{"formula": "InAl4Sb5", "sg": "Imm2", "case": "(100) surface, 4.5 Å film", "xc": "PBE", "electron affinity χ [eV]": 3.7}
{"formula": "Al1 In1 O3", "sg": "No. 12", "case": "(100)-oriented surface, slab thickness = 12.8 Å", "xc": "HSE06", "electron affinity χ [eV]": 3.8}
{"formula": "MgO", "sg": "Fm-3m", "case": "(001) surface, 8.3 Å film", "xc": "PW91", "electron affinity χ [eV]": 1.7, "expt.": "MgO (Fm-3m): electron affinity 1 eV"}
{"formula": "ordered AlP0.5Sb0.5", "sg": "No. 156", "case": "(11-20)-oriented surface, slab thickness = 18.4 Å", "xc": "r2SCAN", "electron affinity χ [eV]": 3.8}
{"formula": "Al2TeS", "case": "sheet", "xc": "r2SCAN", "remark": "doubtful", "electron affinity χ [eV]": 3.7}
{"formula": "ilmenite lithium niobate", "case": "(0001)-oriented surface, slab thickness = 4.7 Å", "xc": "PBE", "electron affinity χ [eV]": 2.7, "expt.": "LiNbO3 (R3c): electron affinity 1.5 eV"}
{"formula": "alpha-quartz germanium dioxide", "sg": "No. 154", "case": "(0001)-oriented surface, slab thickness = 9.5 Å", "xc": "PBEsol", "electron affinity χ [eV]": 4.9}
{"formula": "wurtzite zinc sulfide", "case": "(11-20)-oriented surface, slab thickness = 5.7 Å", "xc": "PBE+D4", "electron affinity χ [eV]": 3.3, "expt.": "ZnS (cubic, F-43m): electron affinity 3.9 eV (298 K)"}
{"formula": "As1 Ga6 P3 Sb2", "sg": "No. 5", "case": "(100)-oriented surface, slab thickness = 12.3 Å", "xc": "PBE+D3(BJ)", "electron affinity χ [eV]": 3.8}
{"formula": "bismuth telluride", "sg": "No. 166", "case": "2D form, 2-layer", "xc": "PBE+D3(BJ)", "electron affinity χ [eV]": 4.4, "expt.": "Bi2Te3 (R-3m): electron affinity 5.2 eV"}
{"formula": "bulk Janus 3R-MoSSe", "case": "2D form, 3-layer", "xc": "HSE06@PBE", "remark": "doubtful", "electron affinity χ [eV]": 5.1}
{"formula": "orthorhombic distrontium silicide", "case": "(010)-oriented surface, slab thickness = 10.3 Å", "xc": "PBE+D3(BJ)", "electron affinity χ [eV]": 1.4}
{"formula": "wurtzite aluminum arsenide", "sg": "No. 186", "case": "(10-10)-oriented surface, slab thickness = 3.5 Å", "xc": "PBE", "electron affinity χ [eV]": 3.2, "expt.": "AlAs (F-43m): electron affinity 3.5 eV (300 K)"}
{"formula": "BN", "sg": "P-6m2", "case": "sheet, 4 layers", "xc": "PBE", "remark": "doubtful", "electron affinity χ [eV]": 1.5, "expt.": "BN (cubic, F-43m): electron affinity -0.3 eV"}
{"formula": "Al1 As2 Ga2 P1", "sg": "No. 8", "case": "(010)-oriented surface, slab thickness = 5.9 Å", "xc": "SCAN", "electron affinity χ [eV]": 4.9}
{"formula": "ZrPI", "sg": "P3m1", "case": "sheet, 2 layers", "xc": "AM05", "remark": "doubtful", "electron affinity χ [eV]": 5.7}
{"formula": "hexagonal-diamond germanium", "sg": "No. 194", "case": "(11-20)-oriented surface, film thickness: 8.0 Å, termination: H", "xc": "HSEsol", "electron affinity χ [eV]": 3.1}
{"formula": "GaAlN2", "sg": "Pmc21", "case": "(010) surface, 10.9 Å film", "xc": "PBEsol", "electron affinity χ [eV]": 3.6}
{"formula": "Mg2ZnCl6", "case": "Se substituting for Cl (next to 1 Mg and 2 Zn) in a sheet, 1 in 18", "xc": "PBE", "remark": "doubtful", "electron affinity χ [eV]": 6.6}
{"formula": "cubic K2PtBr6", "sg": "Fm-3m", "case": "(111) surface, 5.8 Å film", "xc": "SCAN", "electron affinity χ [eV]": 4.6}
{"formula": "Al1 As1 In1 P1", "sg": "No. 160", "case": "(11-20)-oriented surface, slab thickness = 4.1 Å", "xc": "HSE06@PBE", "electron affinity χ [eV]": 3.4}
{"formula": "ordered AlP0.5As0.5", "sg": "No. 160", "case": "(11-20)-oriented surface, slab thickness = 5.9 Å", "xc": "PBE", "electron affinity χ [eV]": 5.2}
{"formula": "zinc-blende AlP", "sg": "F-43m", "case": "(110) surface, 7.7 Å film", "xc": "PBE+D3", "electron affinity χ [eV]": 4.2}
{"formula": "Al1 Ga1 In2 Sb4", "sg": "No. 160", "case": "(11-20)-oriented surface, slab thickness = 6.8 Å", "xc": "revPBE", "electron affinity χ [eV]": 4.2}